Simulation summary

According to rev-vdW-DF2, an ordered monolayer of the amine C18H39N (R-NH2 → RNH2*, R = octadecyl) on bare tetragonal SrTiO3(001), SrO-ended (areal density 4.95 nm⁻², 3-molecule supercell) (remark: this kind of calculation missed its lab check; such changes were mostly too negative) has a ΔΦ (vacuum level shift, no band bending) of -0.53 eV.
At the r2SCAN+rVV10 on rev-vdW-DF2 geometries level, an ordered monolayer of the phosphonic acid C6H7O3P (R-PO(OH)2 → RPO3H* + ½ H2, R = phenyl) on bare Pt(111) (5 molecules per nm², 2 per cell) (remark: this kind of calculation missed its lab check; such changes were mostly too negative; includes a rearrangement of the surface) shows a work-function modification Δϕ due to the coating of -2.59 eV.
At the rev-vdW-DF2 level, an ordered monolayer of the thiol C11H24OS (R-SH → RS* + ½ H2, R = 11-hydroxyundecyl) on (111) face of bare rhodium (areal density 4.02 nm⁻², 1-molecule supercell) (remark: this kind of calculation missed its lab check; such changes were mostly too negative) shows a work-function modification Δϕ due to the coating of -2.13 eV.
According to BEEF-vdW on rev-vdW-DF2 geometries, an ordered monolayer of the sulfonic acid C8H18O3S (R-SO3H → RSO3* + H*, R = octyl, H* on a surface anion) on bare RuO₂(110) surface (areal density 5.1 nm⁻², 2-molecule supercell) (remark: this kind of calculation missed its lab check; r2SCAN+rVV10's magnetism here may be an artefact; such changes were mostly too negative; not every molecule is bonded to the surface; protons moved, so the layer isn't quite the equation's product; without spin, though the layer may be magnetic) has a work-function modification Δϕ due to the coating of -0.73 eV.